DFT results

[r2SCAN+rVV10] amorphous MoO3 with 4.1 OH per nm² (a model of molybdenum's native oxide), carrying the product of Ru(PhEt)(Et-chd) → Ru(PhEt)* + Et-chd, reaction Ru(PhEt)* + H2 → RuH(PhEt)* + H* (with that H on an atom that held the fragment), 1.46 nm² cell (remark: not checked against measurements; one patch of a glass that a learned potential made; the precursor's own reaction is doubtful): energy of the adsorbed products relative to the separated reactants = -0.12 eV